1. amorphous In-Ga oxide (In:Ga = 1:2), O atom (bonded to 3 Ga; 2.72 Å from the defect) at interstitial H (charge -1; as H on metal; nearest metals Ga at 1.7 Å, In at 1.9 Å, Ga at 3.1 Å, Ga at 3.2 Å and In at 3.2 Å): LAK on r2SCAN geometries (remark: such values missed their lab check; a learned potential made the glass; usually not the lowest form at this charge; includes a lasting rearrangement of the glass) electric quadrupole coupling constant C_Q of the O-17 nucleus 5.07 MHz
2. tetragonal rutile SnO2, Cu_Sn, charge 0, spin 3/2, about C2v symmetry, nucleus: Cu with 6 O at 1.92 to 2.08 Å, part of the defect and with the most spin: r2SCAN on HSE06 geometries (remark: transition-metal guests' couplings missed their lab check; the ground state is unsure; much of the isotropic part may be the PAW potential's error; the orbital term is left out, and may be large) Fermi contact contribution to the ⁶³Cu hyperfine coupling -171 MHz
3. amorphous In-Ga-Zn-O (In:Ga:Zn = 1:3:6), Zn atom (bonded to 5 O; to 4 O without the defect; 3.89 Å from the defect) at an O vacancy holding two H (charge 0; as two H on metals; the missing O was bonded to 1 Ga and 3 Zn; nearest metals Ga at 1.6 Å, Zn at 2.1 Å, Zn at 2.2 Å, Zn at 2.7 Å and Zn at 3.4 Å): r²SCAN (remark: not checked against measurements; a learned potential made the glass; with the core hole its sign may differ) initial-state contribution to the Zn 1s binding energy shift from the average over Zn atoms in the defect-free film -0.02 eV, initial-state Zn 1s core-level binding energy shift relative to the same atom in the defect-free structure 0.06 eV
4. zincblende BP [F-43m], Sc_B: DD-RSH-CAM (remark: a charge may not be stable) maximum stable charge state 2 e
5. wurtzite GaN [P63mc], Sc_Ga-Mn_Ga, charge 0, spin 2, about Cs symmetry, nucleus: Ga with 4 N at 1.94 to 1.95 Å, 3.13 Å from the atom with the most spin, mean of 2 alike: HSE06 ⁶⁹Ga quadrupolar coupling constant CQ -2.51 MHz, η 0.70, Voronoi spin population of the atom 0.010 electrons, s-projected spin magnetization within the atom's PAW sphere 0.003 electrons, local p-channel spin population (PAW-sphere projection) 0.004 electrons, atomic d spin population ρd (PAW sphere) 0.002 electrons
6. amorphous ternary oxide containing indium and zinc in a mole ratio of 2 to 1, In atom (bonded to 6 O at 2.12 to 2.52 Å), defect-free, quenched sample 8: r²SCAN (remark: such values missed their lab check, which had only other elements; a learned potential made the glass; the sign means little, as η is near 1) C_Q (e²qQ/h) of ¹¹⁵In 108 MHz, quadrupole asymmetry parameter η 0.95
7. amorphous ternary oxide containing gallium and zinc in a mole ratio of 5 to 1, O atom (bonded to 3 Ga; 3.77 Å from the defect) at interstitial H (charge -1; as a hydroxyl; nearest metals Ga at 2.4 Å, Ga at 2.6 Å, Zn at 2.6 Å, Ga at 2.7 Å and Zn at 2.9 Å): r²SCAN (remark: not checked against measurements; a learned potential made the glass; metals trap two of the electrons; includes a lasting rearrangement of the glass; without the cell's charged background, about 0.2 eV higher per unit of positive charge; with the core hole its sign may differ) initial-state contribution to the O 1s binding energy shift from the average over O atoms in the defect-free film 0.20 eV, initial-state O 1s core-level binding energy shift relative to the same atom in the defect-free structure 0.14 eV
8. amorphous Ga-Zn oxide (Ga:Zn = 1:1), Zn atom (bonded to 4 O; 3.48 Å from the defect) at interstitial H (charge +1; as a hydroxyl; nearest metals Ga at 2.4 Å, Zn at 2.7 Å, Ga at 2.8 Å, Zn at 2.8 Å and Ga at 3.4 Å): r²SCAN (remark: not checked against measurements; a learned potential made the glass; without the cell's charged background, about 0.2 eV higher per unit of positive charge; with the core hole its sign may differ) initial-state contribution to the Zn 1s binding energy shift from the average over Zn atoms in the defect-free film -0.05 eV, initial-state Zn 1s core-level binding energy shift relative to the same atom in the defect-free structure 0.17 eV